First-principles data

Crystal; Space group; Case; Method; Remark; Result
orthorhombic RuNbO4; Cmmm; uniaxial strain ε = +2.4% along [100]; LDA; -; "DOS within ~0.2 eV of EF 0.822 states/eV per atom; E_strain 6.613 meV atom⁻¹; σ (uniaxial, tension positive) 6.975 GPa"
hexagonal Ni4GeSi; P-6m2; -; r2SCAN+rVV10; -; DOS within ~0.2 eV of EF 0.578 states/eV per atom
hexagonal WRuO4; P-6m2; -; PBE+D3(BJ); -; "DOS within ~0.2 eV of EF 0.625 states/eV per atom; near-EF spin polarization 26.86 %; maximum atom-resolved spin moment 0.432 Bohr magnetons"
hexagonal RuBC; P-6m2; constrained to the CoBC lattice; PBE; -; DOS within ~0.2 eV of EF 0.799 states/eV per atom
hexagonal Sc2In; P63/mmc; +1% isotropic strain within the (11-20) plane; PBE; -; "DOS within ~0.2 eV of EF 1.370 states/eV per atom; E_strain 1.907 meV atom⁻¹; mean in-plane stress (negative in compression) 1.137 GPa"
orthorhombic HfWO4; Cmmm; -; LDA; -; DOS within ~0.2 eV of EF 0.715 states/eV per atom
tetragonal HgInO2; P4mm; constrained to the AuInO2 lattice; PBE+D3(BJ); -; DOS within ~0.2 eV of EF 0.353 states/eV per atom
trigonal NbPtSSe3; P3m1; constrained to the VPtSSe3 lattice; RPBE; -; DOS within ~0.2 eV of EF 0.523 states/eV per atom
B2 PdTi; -; -; rSCAN; -; "DOS within ~0.2 eV of EF 1.416 states/eV per atom; mean carrier speed at the Fermi energy 3.826 10⁵ m/s"
rhombohedral TiMoCN; R3m; -; PBEsol; -; "DOS within ~0.2 eV of EF 0.391 states/eV per atom; mean carrier speed at the Fermi energy 5.302 10⁵ m/s"
monoclinic WMo2GeSi5; Cm; -; PBEsol; -; DOS within ~0.2 eV of EF 0.097 states/eV per atom
orthorhombic TiTaAl6; Cmmm; -; LAK; -; DOS within ~0.2 eV of EF 0.261 states/eV per atom
trigonal TiMo3CN3; P3m1; -; PBEsol; -; DOS within ~0.2 eV of EF 0.310 states/eV per atom
orthorhombic Ti2NbTa2C5; Imm2; -; PBEsol; -; DOS within ~0.2 eV of EF 0.329 states/eV per atom
LaBi2TiO6; P3m1; -; PBE; -; "DOS within ~0.2 eV of EF 0.371 states/eV per atom; near-EF spin polarization 85.18 %; maximum atom-resolved spin moment 0.785 Bohr magnetons"
Nb3Se4; -; sheet; WC; -; DOS within ~0.2 eV of EF 0.631 states/eV per atom
fcc Mo; -; -; r2SCAN; -; "DOS within ~0.2 eV of EF 1.156 states/eV per atom; mean carrier speed at the Fermi energy 5.639 10⁵ m/s"
monoclinic Ni4GeSi3; Pm; [001], [100] shear strain component = +1.2%; PBEsol; -; "DOS within ~0.2 eV of EF 0.276 states/eV per atom; E_strain 0.746 meV atom⁻¹; shearing stress 1.647 GPa"
Mn6RuPdN2; P4/mmm; +1.5% biaxial strain in the (001) plane; PBEsol; doubtful; "DOS within ~0.2 eV of EF 0.806 states/eV per atom; near-EF spin polarization 12.66 %; maximum atom-resolved spin moment 3.251 Bohr magnetons"
tetragonal W7Mo; P-4m2; -; PBE; -; DOS within ~0.2 eV of EF 0.329 states/eV per atom
tetragonal Si3C2Ge; I-4m2; -3% isotropic strain within the (001) plane; PBEsol; -; "DOS within ~0.2 eV of EF 0.232 states/eV per atom; mean in-plane stress (negative in compression) -7.635 GPa"
AuSe3; P4/mmm; -; PBE+D4; -; "DOS within ~0.2 eV of EF 0.440 states/eV per atom; mean carrier speed at the Fermi energy 11.29 10⁵ m/s"
NiAl; R-3m; on the lattice of NiPt; PBE; -; "DOS within ~0.2 eV of EF 0.766 states/eV per atom; mean carrier speed at the Fermi energy 3.899 10⁵ m/s; orientationally averaged unscreened plasma frequency 5.577 eV; Drude plasma frequency for light polarized in the basal plane 5.107 eV; intraband plasma energy for polarisation parallel to the c axis 6.414 eV; ⟨ρλ⟩ (orientational average) 8.432 10⁻¹⁶ Ω m²"
tetragonal CrVCN; P4/mmm; constrained to the CrTiCN lattice; PBE; -; "DOS within ~0.2 eV of EF 0.870 states/eV per atom; mean carrier speed at the Fermi energy 2.832 10⁵ m/s; near-EF spin polarization 22.62 %; maximum atom-resolved spin moment 1.565 Bohr magnetons"